At the r²SCAN+rVV10 level, the etch step (*Si)2(*SiH)Si(NH2) + HF(g) + HF(g) → (*Si)(*SiH)SiF(NH2) + *SiH + HF(g) (HF breaking the Si-Si back bond, with a second HF as the proton's relay) on Si(100)-(2×1) fully covered by NH$_{2}$–Si–Si–H dimers, all oriented the same way within the row (lateral cell size: 1.18 nm²) shows a change in the cell's outward dipole (after the step, with any gaseous product gone, from the surface before the step) of 0.04 e Å.
According to DFT (r2SCAN), GB diffusion of N in fcc Ir, Σ9 (221)[1-10] symmetric tilt boundary (remark: this method missed its lab check) has an activation energy including any defect formation (along [1-10]) of 0.69 eV, an activation energy including any defect formation (along [11-4]) of 1.87 eV, an activation energy in the easiest direction minus the bulk's of -1.57 eV and an activation energy in the easiest direction minus the bulk's, plus the segregation energy of -2.71 eV.
According to transition-state theory on RPBE//r²SCAN+rVV10, the etch step (*N)2Si(OH)2 + H2O(g) → (*N)Si(OH)3 + *NH (H2O breaking the Si-N back bond; once the site has reacted with 1 H2O; the site also has a dative bond to *NH2) on β-Si$_{3}$N$_{4}$(0001) with surface group densities of 6.0 nm⁻² for OH and 6.0 nm⁻² for NH (lateral cell size: 1.50 nm²) (remark: r2SCAN+rVV10 missed its lab check on barriers; a higher saddle may lie on the way; includes the relief of any strain from the step before; the surface is metastable, as it has a lower form) has a log10 of the rate of crossing the barrier in s⁻¹ (from the gas at 1 Torr, per free site, 25 °C) of -15.6, a log10 of the rate of crossing the barrier in s⁻¹ (from the gas at 1 Torr, per free site, 250 °C) of -8.2, a log10 of the rate of crossing the barrier in s⁻¹ (from the gas at 1 Torr, per free site, 600 °C) of -4.2, a log10 of the rate constant of crossing the barrier in s⁻¹ (from the adsorbed state, 25 °C) of -11.7, a log10 of the rate constant of crossing the barrier in s⁻¹ (from the adsorbed state, 250 °C) of -1.4 and a log10 of the rate constant of crossing the barrier in s⁻¹ (from the adsorbed state, 600 °C) of 4.1.
According to LAK on r²SCAN geometries, tungsten-doped Zn$_{2}$SnO$_{4}$ (P$_{4122}$) with W substituting on 3.12% of Zn sites (7.7×10²⁰ cm⁻³) (periodic supercell, dopant charge state q = 0, site next to 6 O, undoped r2SCAN cell parameters, site point group 2, SOC not included) (remark: the same calculation in HSE06 missed its lab check) has a rise of the absorption edge (undoped host with as many electrons in rigid bands) of 0.942 eV, an optical effective mass (undoped host with as many electrons in rigid bands) of 0.400 m_e and a unscreened plasma energy (undoped host with as many electrons in rigid bands) of 1.63 eV.
According to ωB97M-V//r²SCAN+rVV10, the ligand transfer F* + SiCl2(CH3)2 → Cl* + SiFCl(CH3)2, which hands Cl to a top Ga atom (originally bonded to 6 F) on GaF$_{3}$ (01-12) facet at its site of sixfold coordination (in-plane supercell area: 2.01 nm2) (remark: not checked against measurements) has an adsorption energy before reaction (negative if bound) of -1.06 eV, a reaction energy (from the separated reactants to the separated products) of -0.71 eV, a reaction energy (from the separated reactants to the adsorbed products, before desorption) of -1.97 eV and a desorption energy of the gaseous product of 1.25 eV.
At the HSE06 ΔSCF on r²SCAN+rVV10 geometries level, a surface Ti atom (bonded to 5 O, and to F of the adsorbate; 1.7 Å below the adsorbate-free surface's top heavy atom; Ti-O 1.89 to 2.03 Å, Ti-adsorbate F 2.07 Å) beside intact adsorbed MoF6 on hydroxylated anatase TiO2(001), with 4.7 terminal OH per nm² (coverage 0.78 per nm²) (remark: its lab check passed, but had no case like this; the real surface's full reconstruction is left out; at best metastable, as a reacted form is lower; less sure for a transition metal in a compound) shows a core-level Ti 2p3/2 binding-energy shift (relative to the substrate's own line) of 0.33 eV.
According to DD-PBE0 on HSE06 geometries, the O$_{N}$-Y$_{Al}$ complex in AlN (charge 0, spin 1/2, about C1 symmetry, nucleus: Y with 4 N at 2.14 to 2.92 Å and 1 O at 2.22 Å, part of the defect, 2.99 Å from the atom with the most spin) (remark: this charge is never the stable one; the isotropic part lacks core polarization) has an isotropic ⁸⁹Y hyperfine coupling a of -75.1 MHz and an axial ⁸⁹Y hyperfine coupling b (A∥ = a + 2b) of -11.7 MHz.
At the r²SCAN+rVV10 level, a freestanding (-111)-oriented monoclinic Hf$_{0.5}$Zr$_{0.5}$O$_{2}$ (P21/c) thin film with a thickness of 6 cation layers (Hf and Zr in alternate planes, with 2 H2O taken up on each face, doped with 2 Gd for Hf and 1 O vacancy per 44 Å² cell, dopants in the outermost cation layer at the face with the higher vacuum level before doping) (remark: not checked against measurements; sensitive to the arrangement of H) shows a mean change on doping in the bond vectors of cation layer 1 (counted from the face with the higher vacuum level before doping) of 0.39 Å, a mean change on doping in the bond vectors of cation layer 2 (counted from the face with the higher vacuum level before doping) of 0.08 Å, a mean change on doping in the bond vectors of cation layer 3 (counted from the face with the higher vacuum level before doping) of 0.03 Å, a mean change on doping in the bond vectors of cation layer 4 (counted from the face with the higher vacuum level before doping) of 0.01 Å, a mean change on doping in the bond vectors of cation layer 5 (counted from the face with the higher vacuum level before doping) of 0.01 Å and a mean change on doping in the bond vectors of cation layer 6 (counted from the face with the higher vacuum level before doping) of 0.00 Å.
At the HSE06 on r²SCAN geometries level, the monoclinic β polymorph of Ga$_{2}$O$_{3}$ (C2/m) with Ga-site Bi doping (site fraction 8.33%, dopant density 3.2×10²¹/cm³) (charge-neutral periodic doping, site bonded to 6 oxygen atoms, cell fixed to the undoped r2SCAN lattice, no spin-orbit interaction) (remark: not checked against measurements) shows a shift of the valence band edge on doping (aligned at the host's cores) of -0.036 eV, a spectral weight kept by the valence band edge of 79 % and a share of the valence band edge on Bi of 0.4 %.
According to RPBE//r²SCAN+rVV10, the reaction Cl* + H* → HCl(g) (recombinative desorption) at two neighbouring top atoms (In-Cl and In-H) on otherwise H-terminated InN(0001) (H coverage of 3/4 monolayer, surface supercell of 1.30 nm²) (remark: not checked against measurements) has a reaction energy (to the separated products) of 1.42 eV.
At the HSE06 ΔSCF on r²SCAN+rVV10 geometries level, a C atom (in C8H17CoN2; bonded to 3 H and C; C-C 1.50 Å) of the adsorbed product of the step O-H* + Co(iPr-amd)2 → O-Co(iPr-amd)* + HiPr-amd (iPr-amd = N,N'-diisopropylacetamidinato) on α-cristobalite SiO$_{2}$(101) surface with 4.9 single silanol groups per nm² (adsorbed at an areal density of 0.61/nm²) (remark: not checked against measurements; the product may have lower forms) shows a core-level C 1s binding-energy shift (relative to C bonded to 4 H in gaseous CH4) of 0.13 eV.
At the harmonic transition-state theory on r²SCAN+rVV10//rev-vdW-DF2 level, the reaction AlH(hfac)* → Al(hfac)* + H* on Al/Cu-terminated η2-CuAl(001) (axes b < c < a) (hfac: hexafluoroacetylacetonate) (remark: the same calculation in rev-vdW-DF2 missed its lab check on barriers) shows a log10 of the forward rate constant in s⁻¹ (200 °C) of 1.2, a log10 of the forward rate constant in s⁻¹ (300 °C) of 3.4, a log10 of the forward rate constant in s⁻¹ (400 °C) of 4.9 and a log10 of the backward rate constant in s⁻¹ (300 °C, per site at unit coverages) of 9.4.
At the r²SCAN+rVV10 level, the tetragonal (P42/nmc) phase of ZrO$_{2}$ with cation-site Y on 6.25% of cation sites and anion-site H on 3.12% of anion sites (σ = 0, single SQS configuration, Zr$_{30}$Y$_{2}$O$_{62}$H$_{2}$) shows an effective coordination number of H of 2.8 and a mean bond length of H of 2.147 Å.
According to hybrid DFT (HSE06), the Li$_{Ga}$-Mg$_{Ga}$ complex in GaN (charge -1, spin 1, about Cs symmetry, nucleus: Mg with 4 N at 2.02 to 2.05 Å, part of the defect, 2.04 Å from the atom with the most spin) has a quadrupole coupling eQVzz/h of ²⁵Mg of 5.67 MHz, a field-gradient asymmetry η of 0.73, a net spin on the atom (in its Voronoi cell) of 0.005 electrons, a net s spin on the atom (in its PAW sphere) of -0.001 electrons, a net p spin on the atom (in its PAW sphere) of 0.001 electrons and a net d spin on the atom (in its PAW sphere) of 0.002 electrons.
At the DD-RSH-CAM level, the point defect Ca$_{Ga}$ in Ga$_{3}$AlP$_{4}$ in P-43m (alloy with an ordered atomic arrangement) (remark: this method missed its lab check on levels) shows an emission width at 300 K (electron capture at charge 0) of 0.26 eV.
At the DFT (r2SCAN) level, the Mg$_{Hf}$-Ta$_{Hf}$ complex in monoclinic HfO$_{2}$ in P2$_{1}$/c (charge-state-specific ground-state geometry) (remark: not checked against measurements) shows a transition level above valence band (-1/-2) of 4.32 eV, a pressure coefficient of the transition level's height above the valence band (-1/-2) of 25 meV/GPa and a pressure coefficient of the transition level's depth below the conduction band (-1/-2) of -19 meV/GPa.
At the harmonic transition-state theory on r²SCAN+rVV10//rev-vdW-DF2 level, breakdown of OC(O)CHCO already adsorbed on rhodium (100) into CHC(O)O* and CO* (remark: the same calculation in rev-vdW-DF2 missed its lab check on barriers) shows a log10 of the forward rate constant in s⁻¹ (200 °C) of 3.3, a log10 of the forward rate constant in s⁻¹ (300 °C) of 5.3, a log10 of the forward rate constant in s⁻¹ (400 °C) of 6.7 and a log10 of the backward rate constant in s⁻¹ (300 °C, per site at unit coverages) of 1.1.
At the RPBE on r²SCAN geometries level, Sn diffusion via vacancies in Hf in P6$_{3}$/mmc (substitutional on the Hf site, paired with V_Hf) (remark: not checked against measurements) shows a migration barrier (within the (001) plane) of 0.96 eV, a upper bound on the migration barrier (in all three dimensions) of 0.99 eV, a top of the highest hop in which the guest moves (above the lowest guest-vacancy pair) of 0.77 eV and a solute-vacancy binding energy (positive if they attract) of 0.15 eV.
At the HISS level, an O vacancy with added H near the interface of monoclinic HfO2(001) on amorphous SiO2 (2.0 Å into the amorphous SiO2 from interface 1) (remark: one site in one model; one charge is only metastable; includes a wider rearrangement of the stack; the same calculation in HSE06 missed its lab check) shows a transition level above valence band of monoclinic HfO2 (+1/0) of 7.24 eV.
At the binary-encounter-Bethe (BEB) theory on G0W0 levels//ωB97X-D3(BJ) level, gaseous InCl(NMe2) (name: chloro(dimethylamido)indium) (remark: this method missed its lab check) shows a peak total electron-impact ionization cross section of 16.9 Å².
At the ωB97X-D3(BJ) level, the product complex of the gas-phase reaction Ru(cyclo[CHCHCHCHN])(EtCp) + Si(O)(OSiH3)3 → Ru(cyclo[C(CHCH3)CHCHCHCH])(cyclo[CHCHCHCHN]) + Si(OH)(OSiH3)3 (doublet; second reactant: a molecular model of a non-bridging oxygen, which is an Si-O radical; surface modeled: silica) shows a C-H distance (bond that the reaction breaks) of 4.56 Å, a C-H Mayer bond order (bond that the reaction breaks) of 0.00, a O-H distance (bond that the reaction forms) of 1.00 Å and a O-H Mayer bond order (bond that the reaction forms) of 0.90.
At the LAK with a full core hole on r²SCAN geometries level, a hydroxyl's O at interstitial H (charge +1) in non-crystalline In-Zn oxide of metal composition In:Zn = 1:2 (remark: such values missed their lab check; a learned potential made the glass; some sites aren't minima in HSE06; some sites include a lasting rearrangement of the glass) shows a shift of the centroid of the O K-edge absorption (relative to the same atom without the defect, mean over 27 sites) of 1.00 eV, a shift of the centroid of the O K-edge absorption (relative to the same atom without the defect, lowest of 27 sites) of 0.63 eV, a shift of the centroid of the O K-edge absorption (relative to the same atom without the defect, highest of 27 sites) of 1.36 eV, a scatter (1σ) of the shift of the centroid of the O K-edge absorption (over 27 sites) of 0.20 eV, a shift of the centroid of the O K-edge absorption (relative to the same atom without the defect, mean over the 3 sites where it's bonded to 2 In) of 0.92 eV and a shift of the centroid of the O K-edge absorption (relative to the same atom without the defect, mean over the 6 sites where it's bonded to 2 In and 1 Zn) of 1.07 eV.
According to r²SCAN+rVV10, the reaction Ta-N + HCl → Ta-Cl + H-N of one molecule with one Ta-N bond in Ta$_{3}$N$_{5}$ glass (attack on the Ta of an TaN5 unit at one 1.89 Å bond chosen for a low saddle point, leaving N shared by 3 Ta at 93° and 172° to that bond) (remark: this method missed its lab check on reaction energies; a learned potential made the glass; other bonds change too; the search is unsure in glasses with a metal; the molecule splits at another bond first; the attacked bond doesn't fully break) has a reaction energy (from the free gas and the empty glass, negative if favourable) of 0.11 eV.
According to TASK on r²SCAN geometries, 4H-SiC (P63mc) with Cd on 2.78% of the Si sites (1.3×10²¹ cm⁻³) (periodic array of neutral dopants, site beside 4 C (hexagonal), at the undoped r2SCAN lattice, site symmetry 3m, no spin-orbit coupling) (remark: not checked against measurements; another form is close in energy, and other methods may prefer it; the valence band edge is ill-defined) has a calculated mean energy of the lowest minority-spin impurity band in the gap (above the valence band edge) of 0.13 eV, a calculated bottom of the lowest minority-spin impurity band in the gap (above the valence band edge) of -0.18 eV, a calculated top of the lowest minority-spin impurity band in the gap (above the valence band edge) of 0.37 eV, a filling of the lowest minority-spin impurity band in the gap of 98 %, a share on Cd of the lowest minority-spin impurity band in the gap of 19 % and a share on Cd's neighbors of the lowest minority-spin impurity band in the gap of 38 %.
According to HISS, interstitial oxygen near the interfaces of a HfO$_{2}$/SiO$_{2}$ bilayer dielectric on Si(110) (4.1 Å into the amorphous HfO2 from interface 3, the second interface of SiO2 with HfO2, bonded to 2 Hf + 1 O at charge 0, bonded to 3 Hf at charge -2) (remark: one site in one model; one charge is only metastable; the defect moves or rebonds away from this site; its depth differs with its charge; the same calculation in HSE06 missed its lab check) has a transition level above valence band of Si (0/-2) of -1.36 eV.
According to optB88-vdW//rev-vdW-DF2, HCOOH* → HCOO* + H* on Mo(321) already carrying 3.0 × 10¹⁴ (CH$_{3}$)$_{3}$CN/cm² (periodic surface cell of 1.67 square nanometres) (remark: the same calculation in rev-vdW-DF2 missed its lab check on clean surfaces' barriers; the layer rearranges into a lower form than its reference; the layer has a lower arrangement that the search missed; counts from the reactant's rearranged layer; the search may have missed a lower arrangement of the layer) has an activation barrier from the adsorbed reactant of 0.59 eV.
According to DFT-PBEsol, the band of the torsion of CH3 bonded to Si (mixed with the rock of CH3 bonded to Si; one mode per cell) at the reacting site after the step SiMe3(NMe2) → SiMe3* + NMe2* on clean β-Ga$_{2}$O$_{3}$(010) surface (slab model with a cell area of 1.4 nm²) (remark: such values missed their lab check in r2SCAN+rVV10; the product may have lower forms; less sure, as it couples to atoms that were held) has a harmonic wavenumber of 301 cm-1.
According to HISS + transition-state theory with a kT/h prefactor, a Si3≡Si• dangling bond near the Al$_{2}$O$_{3}$/Si(001) interface (0.5 Å into the Si from interface 2, the lower (001) face of Si against Al2O3, total charge 0, reaction: among the atoms of Si-Cl + H2O, a step that breaks Si-Cl, Al-O and O-H and forms Si-O, Al-Cl and O-H) (remark: one path at one site in one model; a more direct path may be much lower; more than one step, with one saddle converged; not checked against measurements) has a log10 of the zero-point-corrected forward rate per second (at 125 °C) of 5.4 and a log10 of the zero-point-corrected forward rate per second (at 400 °C) of 8.7.
At the ωB97M-V/SMD//B3LYP-D4 level, the second transition state in the aqueous oxidation of the Si-H bond of Si(SiH3)F2-H (a cluster model of silicon) by H2SO5 (3 further explicit waters, etchant at 1 mol/L, its parts already together, multistep oxidation; at this point: H-O forms, Si-H breaks, O-O breaks and H transfer) shows a Si-H Wiberg bond order (bond to the leaving group) of 0.59, an intrinsic atomic orbital charge on the central Si of 1.38 e and an intrinsic atomic orbital charge on the leaving H of -0.23 e.
At the HISS level, a Si dangling bond (backed by two N and one O) with added O near the interface of Si4O5N2 on Si(001) (4.1 Å deep in a-Si$_{4}$O$_{5}$N$_{2}$, measured from interface 1) (remark: one site in one model; a lower structure may be missing; the passivant also bonds to other atoms; its rebonding leaves an atom further out short of a bond; the same calculation in HSE06 missed its lab check) shows a transition level above valence band of Si (+1/0) of 0.33 eV and a transition level above valence band of Si (0/-1) of 1.30 eV.
At the r²SCAN on r²SCAN+rVV10 geometries level, a C atom (bonded to 3 H and C) of intact adsorbed Si(nPr)(OMe)3 on OH-terminated m-ZrO$_{2}$(-111) (4.5 bridging OH nm⁻²) (adsorbed at an areal density of 0.75/nm²) (remark: a bond of the surface opens) shows a Bader charge of C (ground state) of 0.02 e, a Bader charge of C (with the core hole, counting its charge) of -1.09 e and an adsorbate's gain of Bader electrons with the core hole (which overstates the charge transfer) of 0.10.
At the DFT (r2SCAN) level, O bound to the Nb vacancy in NbB$_{2}$ in P6/mmm (O coordination: 2 B, incl. E$_{f}$(V_Nb) vs. elemental Nb, O source: O$_{2}$ gas) (remark: not checked against measurements; the real crystal is probably full of vacancies, unlike this ideal one) shows a solution energy (without zero-point energy) of 1.76 eV and a solution energy (with zero-point energy) of 1.82 eV.